Simulation summary

amorphous ternary oxide containing gallium and zinc in a mole ratio of 1 to 1, O atom (bonded to 2 Ga and 1 Zn; 3.18 Å from the defect) at an O vacancy holding one H (charge -1; as H on metal; the missing O was bonded to 2 Ga and 1 Zn; nearest metals Zn at 1.7 Å, Ga at 1.7 Å, Ga at 2.1 Å, Zn at 3.4 Å and Ga at 3.5 Å) / LAK on r2SCAN geometries (remark: such values missed their lab check; a learned potential made the glass; metals trap two of the electrons) / ¹⁷O quadrupole coupling C_Q (eQV_zz/h) 3.04 MHz
wurtzite GaN (P63mc), B on Ga's site next to interstitial Ga, charge 0, Cs symmetry, local vibrational mode: the 2nd highest of 4, mostly of atoms other than the defect's B / RPBE at r2SCAN's lattice / harmonic frequency ω 766 cm⁻¹